Relaxed structures from a DFT study of SiHCl2 adsorbed on Si-terminated MnP-type RhSi(011) (axes b < a < c) precovered with 20.2 Rh per nm²

They can include metastable forms and reference structures, such as a clean host or a free molecule. Learned potentials proposed many of the starting structures, and made any amorphous part.

A slab (Cl2HRh80Si49), relaxed in rev-vdW-DF2 with the first 48 atoms held:
132
Lattice="13.2151 0 0 -5.5688 11.9845 0 0 0 25" pbc="T T F"
Si 12.645 1.027 6
Si 5.431 1.414 6
Si 7.949 4.023 6
Si 0.735 4.41 6
Si 3.253 7.019 6
Si 9.255 7.406 6
Si -1.443 10.016 6
Si 4.559 10.403 6
Rh 10.353 0.718 6.726
Rh 1.421 2.201 6.726
Rh 5.657 3.714 6.726
Rh 9.94 5.197 6.726
Rh 0.961 6.71 6.726
Rh 5.244 8.194 6.726
Rh -3.735 9.707 6.726
Rh 0.548 11.19 6.726
Rh 3.475 0.243 6.992
Rh 7.711 1.756 6.992
Rh -1.221 3.239 6.992
Rh 3.015 4.752 6.992
Rh 7.298 6.235 6.992
Rh -1.681 7.748 6.992
Rh 2.602 9.231 6.992
Rh 6.838 10.744 6.992
Si 3.701 2.543 7.718
Si 9.702 2.93 7.718
Si -0.995 5.539 7.718
Si 5.006 5.926 7.718
Si 7.524 8.535 7.718
Si 0.31 8.922 7.718
Si 2.828 11.531 7.718
Si -4.386 11.918 7.718
Si 0.161 2.173 8.795
Si 6.162 2.559 8.795
Si 8.68 5.169 8.795
Si 1.466 5.556 8.795
Si 3.984 8.165 8.795
Si -3.23 8.552 8.795
Si -0.712 11.161 8.795
Si 5.289 11.548 8.795
Rh 6.848 0.35 9.521
Rh 11.084 1.863 9.521
Rh 2.152 3.346 9.521
Rh 6.388 4.859 9.521
Rh -2.544 6.343 9.521
Rh 1.692 7.856 9.521
Rh 5.975 9.339 9.521
Rh -3.004 10.852 9.521
Rh 4.226 1.404 9.749
Rh 8.452 2.932 9.773
Rh -0.467 4.403 9.771
Rh 3.755 5.928 9.776
Rh 8.049 7.396 9.768
Rh -0.939 8.916 9.768
Rh 3.358 10.398 9.77
Rh 7.576 11.917 9.773
Si 9.095 0.741 10.54
Si 1.962 1.076 10.532
Si 4.397 3.731 10.535
Si -0.292 6.722 10.549
Si 5.791 7.059 10.549
Si 8.218 9.724 10.543
Si 1.098 10.057 10.539
Si 10.49 4.061 10.556
Si 5.6 0.333 11.567
Si 11.606 0.743 11.569
Si 0.914 3.341 11.576
Si 6.909 3.739 11.566
Si 9.425 6.32 11.564
Si 2.207 6.73 11.567
Si 4.736 9.334 11.568
Si -2.494 9.691 11.555
Rh 3.307 0.037 12.231
Rh 7.609 1.531 12.285
Rh -1.375 3.065 12.298
Rh 2.938 4.531 12.307
Rh 7.134 6.06 12.298
Rh -1.772 7.51 12.283
Rh 2.446 9.068 12.291
Rh 6.745 10.533 12.294
Rh 4.955 2.492 12.429
Rh 8.744 8.472 12.448
Rh -0.254 10.028 12.444
Rh 4.07 11.496 12.449
Rh 0.633 1.041 12.472
Rh 9.14 4.027 12.469
Rh 0.254 5.492 12.468
Rh 4.442 7.042 12.464
Si 2.955 2.038 13.669
Si 6.73 8.03 13.748
Si -4.506 11.009 13.749
Si 2.03 11.096 13.705
Si 9.543 2.001 13.762
Si -1.742 5.02 13.765
Si 4.875 5.039 13.751
Si 0.169 8.045 13.75
Rh -2.608 9.725 13.918
Rh 5.643 0.27 13.961
Rh 11.496 0.788 13.957
Rh 1.04 3.248 13.985
Rh 6.78 3.771 13.956
Rh 9.535 6.263 13.951
Rh 2.087 6.802 13.951
Rh 4.79 9.275 13.971
Rh 3.209 0.091 15.048
Rh 7.216 6.162 15.146
Rh -1.696 7.609 15.144
Rh 2.394 9.235 15.103
Rh 6.833 10.601 15.11
Rh 7.664 1.584 15.153
Rh -1.28 3.138 15.176
Rh 9.04 3.84 15.234
Rh 2.976 4.669 15.17
Rh 4.344 6.873 15.231
Rh 8.621 8.384 15.215
Rh -0.336 9.866 15.235
Rh 3.861 11.395 15.207
Rh 0.541 0.855 15.273
Rh 4.738 2.375 15.253
Rh 0.144 5.321 15.267
Rh 5.423 4.657 16.125
Rh -2.351 5.352 16.123
Rh 6.15 8.376 16.136
Rh 10.138 1.648 16.152
Rh 0.734 7.615 16.151
Rh 2.261 2.486 16.311
Rh 1.45 11.364 16.33
Rh -4.09 10.594 16.356
Si 3.866 0.93 17.033
H 2.943 2.199 17.841
Cl 5.702 0.489 18.118
Cl -2.933 11.375 18.27

A slab (Cl2HRh80Si49), relaxed in rev-vdW-DF2 with the first 48 atoms held:
132
Lattice="13.2151 0 0 -5.5688 11.9845 0 0 0 25" pbc="T T F"
Si 12.645 1.027 6
Si 5.431 1.414 6
Si 7.949 4.023 6
Si 0.735 4.41 6
Si 3.253 7.019 6
Si 9.255 7.406 6
Si -1.443 10.016 6
Si 4.559 10.403 6
Rh 10.353 0.718 6.726
Rh 1.421 2.201 6.726
Rh 5.657 3.714 6.726
Rh 9.94 5.197 6.726
Rh 0.961 6.71 6.726
Rh 5.244 8.194 6.726
Rh -3.735 9.707 6.726
Rh 0.548 11.19 6.726
Rh 3.475 0.243 6.992
Rh 7.711 1.756 6.992
Rh -1.221 3.239 6.992
Rh 3.015 4.752 6.992
Rh 7.298 6.235 6.992
Rh -1.681 7.748 6.992
Rh 2.602 9.231 6.992
Rh 6.838 10.744 6.992
Si 3.701 2.543 7.718
Si 9.702 2.93 7.718
Si -0.995 5.539 7.718
Si 5.006 5.926 7.718
Si 7.524 8.535 7.718
Si 0.31 8.922 7.718
Si 2.828 11.531 7.718
Si -4.386 11.918 7.718
Si 0.161 2.173 8.795
Si 6.162 2.559 8.795
Si 8.68 5.169 8.795
Si 1.466 5.556 8.795
Si 3.984 8.165 8.795
Si -3.23 8.552 8.795
Si -0.712 11.161 8.795
Si 5.289 11.548 8.795
Rh 6.848 0.35 9.521
Rh 11.084 1.863 9.521
Rh 2.152 3.346 9.521
Rh 6.388 4.859 9.521
Rh -2.544 6.343 9.521
Rh 1.692 7.856 9.521
Rh 5.975 9.339 9.521
Rh -3.004 10.852 9.521
Rh -0.47 4.4 9.749
Rh 4.231 1.409 9.77
Rh 8.449 2.929 9.773
Rh 3.757 5.929 9.773
Rh 8.052 7.399 9.771
Rh -0.942 8.924 9.775
Rh 3.353 10.392 9.768
Rh 7.58 11.912 9.769
Si 9.091 0.736 10.543
Si 1.971 1.069 10.538
Si 4.399 3.737 10.54
Si 10.48 4.072 10.533
Si -0.299 6.727 10.535
Si 8.227 9.718 10.549
Si 1.095 10.055 10.549
Si 5.794 7.057 10.557
Si 5.609 0.345 11.569
Si 11.594 0.702 11.556
Si 0.904 3.329 11.567
Si 6.912 3.74 11.568
Si 9.434 6.337 11.577
Si 2.214 6.735 11.566
Si 4.729 9.316 11.564
Si -2.488 9.727 11.566
Rh -1.388 3.033 12.231
Rh 3.32 0.08 12.293
Rh 7.619 1.544 12.295
Rh 2.913 4.526 12.284
Rh 7.146 6.062 12.299
Rh -1.757 7.526 12.307
Rh 2.438 9.055 12.296
Rh 6.746 10.505 12.285
Rh 0.619 1.039 12.442
Rh 4.944 2.508 12.448
Rh 0.261 5.488 12.429
Rh 4.048 11.468 12.447
Rh 9.154 4.036 12.476
Rh 4.445 7.022 12.471
Rh 8.774 8.488 12.467
Rh -0.254 10.037 12.464
Si 2.905 2.112 13.706
Si -1.741 5.035 13.666
Si -4.527 11.04 13.749
Si 2.033 11.027 13.745
Si 9.577 2.017 13.757
Si 4.843 4.996 13.764
Si 0.178 8.034 13.751
Si 6.776 8.02 13.764
Rh 11.48 0.737 13.917
Rh 5.661 0.284 13.972
Rh 0.945 3.264 13.962
Rh 6.799 3.788 13.955
Rh 9.56 6.244 13.986
Rh 2.085 6.769 13.957
Rh 4.836 9.261 13.952
Rh -2.608 9.799 13.95
Rh 11.72 3.091 15.046
Rh 3.265 0.247 15.101
Rh 7.696 1.617 15.113
Rh 2.517 9.163 15.146
Rh 6.823 10.606 15.142
Rh 0.536 0.876 15.234
Rh 4.737 2.405 15.209
Rh 2.965 4.582 15.157
Rh 7.235 6.137 15.173
Rh 4.345 6.837 15.235
Rh -1.72 7.666 15.172
Rh -0.352 9.868 15.231
Rh 3.92 11.387 15.211
Rh 9.055 3.853 15.277
Rh 0.042 5.371 15.253
Rh 8.662 8.317 15.265
Rh 0.727 7.652 16.125
Rh 6.168 8.35 16.122
Rh 1.451 11.374 16.137
Rh 5.442 4.643 16.153
Rh -3.962 10.61 16.15
Rh 2.323 2.372 16.329
Rh -2.434 5.481 16.314
Rh 9.988 1.611 16.361
Si -0.822 3.928 17.028
H -1.752 5.197 17.842
Cl 1.016 3.487 18.115
Cl 11.17 2.377 18.263

A slab (Cl2HRh80Si49), relaxed in rev-vdW-DF2 with the first 48 atoms held:
132
Lattice="13.2151 0 0 -5.5688 11.9845 0 0 0 25" pbc="T T F"
Si 12.645 1.027 6
Si 5.431 1.414 6
Si 7.949 4.023 6
Si 0.735 4.41 6
Si 3.253 7.019 6
Si 9.255 7.406 6
Si -1.443 10.016 6
Si 4.559 10.403 6
Rh 10.353 0.718 6.726
Rh 1.421 2.201 6.726
Rh 5.657 3.714 6.726
Rh 9.94 5.197 6.726
Rh 0.961 6.71 6.726
Rh 5.244 8.194 6.726
Rh -3.735 9.707 6.726
Rh 0.548 11.19 6.726
Rh 3.475 0.243 6.992
Rh 7.711 1.756 6.992
Rh -1.221 3.239 6.992
Rh 3.015 4.752 6.992
Rh 7.298 6.235 6.992
Rh -1.681 7.748 6.992
Rh 2.602 9.231 6.992
Rh 6.838 10.744 6.992
Si 3.701 2.543 7.718
Si 9.702 2.93 7.718
Si -0.995 5.539 7.718
Si 5.006 5.926 7.718
Si 7.524 8.535 7.718
Si 0.31 8.922 7.718
Si 2.828 11.531 7.718
Si -4.386 11.918 7.718
Si 0.161 2.173 8.795
Si 6.162 2.559 8.795
Si 8.68 5.169 8.795
Si 1.466 5.556 8.795
Si 3.984 8.165 8.795
Si -3.23 8.552 8.795
Si -0.712 11.161 8.795
Si 5.289 11.548 8.795
Rh 6.848 0.35 9.521
Rh 11.084 1.863 9.521
Rh 2.152 3.346 9.521
Rh 6.388 4.859 9.521
Rh -2.544 6.343 9.521
Rh 1.692 7.856 9.521
Rh 5.975 9.339 9.521
Rh -3.004 10.852 9.521
Rh 4.23 1.408 9.769
Rh 8.447 2.928 9.771
Rh -0.467 4.405 9.757
Rh 3.755 5.926 9.77
Rh 8.05 7.399 9.769
Rh -0.94 8.927 9.775
Rh 3.356 10.393 9.771
Rh 7.579 11.914 9.77
Si 9.091 0.739 10.546
Si 1.969 1.067 10.539
Si 4.395 3.734 10.543
Si 10.479 4.07 10.533
Si -0.295 6.732 10.53
Si 8.227 9.719 10.546
Si 5.791 7.056 10.552
Si 1.097 10.056 10.552
Si 5.609 0.343 11.572
Si 11.598 0.716 11.563
Si 0.902 3.324 11.565
Si 6.891 3.726 11.571
Si 9.427 6.334 11.566
Si 2.217 6.732 11.56
Si 4.728 9.31 11.564
Si -2.491 9.721 11.566
Rh 3.319 0.067 12.287
Rh 7.617 1.536 12.296
Rh -1.4 3.057 12.252
Rh 2.913 4.524 12.285
Rh 7.141 6.053 12.29
Rh -1.766 7.518 12.29
Rh 2.44 9.06 12.308
Rh 6.746 10.507 12.278
Rh 0.258 5.486 12.421
Rh 4.056 11.459 12.441
Rh 0.627 1.039 12.452
Rh 4.925 2.496 12.455
Rh 9.128 4.036 12.456
Rh 4.449 7.014 12.472
Rh 8.77 8.485 12.464
Rh -0.255 10.037 12.463
Si 2.876 2.054 13.705
Si 9.605 2.072 13.75
Si -1.737 5.103 13.669
Si 0.177 8.032 13.745
Si 6.772 8.016 13.748
Si -4.546 11.007 13.749
Si 2.045 11.042 13.747
Si 4.816 4.975 13.777
Rh 11.473 0.771 13.918
Rh 2.094 6.777 13.942
Rh 5.669 0.29 13.983
Rh 0.948 3.264 13.961
Rh 6.779 3.766 13.966
Rh 9.519 6.232 13.973
Rh 4.837 9.248 13.952
Rh -2.605 9.787 13.951
Rh 3.275 0.202 15.121
Rh 7.743 1.591 15.092
Rh 11.745 3.143 15.056
Rh -1.717 7.63 15.145
Rh 6.78 10.633 15.149
Rh 0.533 0.866 15.215
Rh 4.686 2.394 15.202
Rh 2.929 4.619 15.191
Rh 0.063 5.378 15.195
Rh 7.185 6.14 15.161
Rh 4.344 6.838 15.241
Rh 2.513 9.164 15.15
Rh -0.342 9.859 15.234
Rh 3.934 11.372 15.205
Rh 9.029 3.849 15.277
Rh 8.646 8.301 15.259
Rh 0.736 7.636 16.119
Rh 6.163 8.369 16.124
Rh -3.995 10.591 16.136
Rh 1.473 11.371 16.148
Rh 5.408 4.63 16.151
Rh -2.458 5.428 16.205
Rh 2.303 2.395 16.305
Rh 9.967 1.572 16.481
Si 11.84 2.795 17.244
H 10.814 1.641 17.974
Cl 0.569 2.359 18.13
Cl -1.87 4.565 18.413
